First-principles data

Task: estimate the SevenNet-l3i5 (machine-learned potential) result for CuAu-ordered AlGaN2 (-1.5% biaxial strain parallel to (110)).
Answer: volume 11 Å³/atom

Task: estimate the DFT-r2SCAN result for In3NP2 (P3m1, no. 156).
Answer: volume 22 Å³/atom